optB86b-vdW predicts that AuNaKAsO4 (I-4) (remark: doubtful: the cell and its end members may not have kept one structure) has an energy of mixing from KNa2AsO4 and KAu2AsO4 in the I-42m structure of 5.715 meV/atom.